Computed values

ScPdLiAl [I-4m2, tetragonal] / MS2 / density of states within about 0.2 eV of the Fermi energy: 0.731 states/eV per atom / Fermi-surface average of vF: 3.399 10⁵ m/s
NbSn2S6 [R-3] / r2SCAN / density of states within about 0.2 eV of the Fermi energy: 0.254 states/eV per atom
TaCo2 [Fd-3m, cubic] / optB86b-vdW / density of states within about 0.2 eV of the Fermi energy: 1.470 states/eV per atom / electron spin polarization in an energy window around EF: -11.67 % / largest local magnetic moment (spin contribution): 0.234 μB
InMn2Rh3 [P4/mmm], -1.6% uniaxial strain along [001] / BLYP / density of states within about 0.2 eV of the Fermi energy: 0.634 states/eV per atom / electron spin polarization in an energy window around EF: 70.15 % / largest local magnetic moment (spin contribution): 3.408 μB
ordered Y2LiIn0.5Ga0.5 [R-3m, rhombohedral] / LDA / density of states within about 0.2 eV of the Fermi energy: 0.814 states/eV per atom
TlPtBiO6 [P312] / TPSS / density of states within about 0.2 eV of the Fermi energy: 0.177 states/eV per atom
CrRuIr2 [P4/mmm] / r2SCAN (remark: doubtful) / density of states within about 0.2 eV of the Fermi energy: 0.806 states/eV per atom / Fermi-surface average of vF: 5.047 10⁵ m/s / electron spin polarization in an energy window around EF: 14.79 % / polycrystalline shear modulus in the Voigt-Reuss-Hill approximation: 196.4 GPa / polycrystalline Young's modulus (Hill): 477.4 GPa / stiffness matrix element C11: 462.2 GPa
Pt2AgNiSi4 [Pm, monoclinic], -1.5% biaxial strain in the (001) plane / PBEsol / density of states within about 0.2 eV of the Fermi energy: 0.315 states/eV per atom / strain energy per atom: 4.445 meV/atom / mean in-plane stress σ∥ (positive = tensile): -3.138 GPa
Ti3TaTl2C2 [P3m1, trigonal], at 3 GPa / HSE06 / density of states within about 0.2 eV of the Fermi energy: 0.251 states/eV per atom
GaAlNSb [P3m1, trigonal] / BEEF-vdW / density of states within about 0.2 eV of the Fermi energy: 0.312 states/eV per atom
ScFe2Ga4 [I4/mmm, tetragonal], at 4 GPa / MS1 / density of states within about 0.2 eV of the Fermi energy: 0.362 states/eV per atom / electron spin polarization in an energy window around EF: -3.45 % / largest local magnetic moment (spin contribution): 1.857 μB
CSi3 [P-4m2, tetragonal] / PBEsol / density of states within about 0.2 eV of the Fermi energy: 0.089 states/eV per atom
Co4PdCu [P-6, hexagonal], +0.8% uniaxial strain along [11-20] / TM / density of states within about 0.2 eV of the Fermi energy: 0.843 states/eV per atom / electron spin polarization in an energy window around EF: -66.70 % / largest local magnetic moment (spin contribution): 1.823 μB
W2CrMo [P4/mmm, tetragonal] / HSE06 / density of states within about 0.2 eV of the Fermi energy: 0.295 states/eV per atom / Fermi-surface average of vF: 6.258 10⁵ m/s
PdAg2F5 [C2/m, monoclinic] / vdW-DF3-opt2 / density of states within about 0.2 eV of the Fermi energy: 0.173 states/eV per atom
HfPd [P4/nmm, tetragonal], +1.5% biaxial strain in the (110) plane / HSE06 / density of states within about 0.2 eV of the Fermi energy: 0.541 states/eV per atom / strain energy per atom: 6.865 meV/atom / mean in-plane stress σ∥ (positive = tensile): 3.942 GPa
Mg2Pd5P2 [P4/mmm, tetragonal] / HSE06 / density of states within about 0.2 eV of the Fermi energy: 0.171 states/eV per atom
Ag2Cu3 [R-3m] / r2SCAN+rVV10 / density of states within about 0.2 eV of the Fermi energy: 0.276 states/eV per atom
Au3AgIn2 [P3m1, trigonal] / LDA / density of states within about 0.2 eV of the Fermi energy: 0.322 states/eV per atom
ordered Sc2Cd0.5Zn0.5Cu [R-3m, rhombohedral], +1.5% biaxial strain in the (0001) plane / LDA / density of states within about 0.2 eV of the Fermi energy: 0.960 states/eV per atom
Cs2RuI6 [Fm-3m, cubic] / SCAN+rVV10 / density of states within about 0.2 eV of the Fermi energy: 0.709 states/eV per atom / electron spin polarization in an energy window around EF: -99.70 % / largest local magnetic moment (spin contribution): 1.458 μB
PtAuSb2 [P-3m1], on the lattice of PtAuBi2 / LDA / density of states within about 0.2 eV of the Fermi energy: 0.477 states/eV per atom / Fermi-surface average of vF: 6.189 10⁵ m/s
Hf2Ni2Au [P4/mbm, tetragonal] / HSE06 / density of states within about 0.2 eV of the Fermi energy: 0.347 states/eV per atom
C15 UAl2 / optB88-vdW / density of states within about 0.2 eV of the Fermi energy: 1.734 states/eV per atom / electron spin polarization in an energy window around EF: 31.01 % / largest local magnetic moment (spin contribution): 2.004 μB